First-principles data

Hf2TaTe6 (C2/m) was studied in r2SCAN+D3(BJ), where its heat of formation equals -0.8 eV per atom.
Within HSE06 hybrid DFT, BNbO4 (F-43m) is found to have a heat of formation of -2.6 eV per atom.
Within DFT (PBEsol), Li3Hg2In3Se6S2 (P1) is found to have a heat of formation of -0.7 eV per atom.
Within BLYP, ordered SnSi0.5Ge2.5C (Cm) (remark: doubtful: it includes the strain energy of another functional's geometry) is found to have a heat of formation of 0.6 eV per atom.
Hf2AgS4 (Fd-3m) was studied in mBEEF (remark: doubtful: it includes the strain energy of another functional's geometry), where its heat of formation equals -1.4 eV per atom.
Sn3ZnO4 (Pm) was studied in MACE-MPA-0 (machine-learned potential) (remark: doubtful: it includes the strain energy of another functional's geometry), where its heat of formation equals -1.3 eV per atom.
PdAuSnSb (P3m1) was studied in HSE06 hybrid DFT (remark: doubtful: it includes the strain energy of another functional's geometry), where its heat of formation equals -0.4 eV per atom.
Within r2SCAN meta-GGA, La4InGa2 (R-3m) is found to have a heat of formation of -0.5 eV per atom.
Within r2SCAN+D3(BJ)-ATM, TaW2MoSe8 (Cm) (remark: doubtful: it includes the strain energy of another functional's geometry) is found to have a heat of formation of -0.7 eV per atom.
V4CuAgGa2 (Pm) was studied in r2SCAN+D3(BJ), where its heat of formation equals -0.1 eV per atom.
Within HSE06 hybrid DFT, Mg2LaPd2 (I4/mmm) (remark: doubtful: it includes the strain energy of another functional's geometry) is found to have a heat of formation of -0.8 eV per atom.
Within r2SCAN meta-GGA, ordered Cd0.4Hg0.4Zn0.2Se (I-4m2) is found to have a heat of formation of -0.6 eV per atom.
Within WC, Sc3Pd7 (C2/m) (remark: doubtful: it includes the strain energy of another functional's geometry) is found to have a heat of formation of -0.9 eV per atom.
Within PET-MAD-S 1.6 (machine-learned potential), Ag2Cu2Al (P3m1) is found to have a heat of formation of 0.0 eV per atom.
When Ag2Se (P212121) is measured, the formation enthalpy is -38 kJ/mol (298 K). silver(I) selenide (Pnma) was studied in PBEsol+D3(BJ) (remark: doubtful: it includes the strain energy of another functional's geometry), where its heat of formation equals 0.0 eV per atom.
Within MACE-MPA-0+D3(BJ) (machine-learned potential), AlGa3Ge2O10 (Cm) is found to have a heat of formation of -2.1 eV per atom.